Calculated properties

crystal, method, energy at the lower step edge relative to the terrace [eV]
single adatom of Mn at a step of type A (square microfacet) on Au(111), RPBE, -0.713